1. InGaZnO4 [P2/m], N on O's site next to a vacancy of O, Ga and Zn ordered in rows, charge 0, spin 1/2, on the O site with 2 Ga and 2 Zn at a mean 1.99 Å and the O site with 2 Ga and 2 Zn at a mean 2.03 Å, about C1 symmetry: DD-PBE0 on HSE06 geometries (remark: this charge is never the stable one) total gallium spin population 0.33 electrons, total indium spin population 0.02 electrons, total nitrogen spin population 0.06 electrons, total oxygen spin population 0.35 electrons, total zinc spin population 0.24 electrons